InN (Cmc2₁), -2.25% biaxial strain in the (112̄0) plane by DFT (PBEsol) -> a 3.602 angstrom, b-axis lattice constant 5.992 angstrom, c-axis length 5.588 angstrom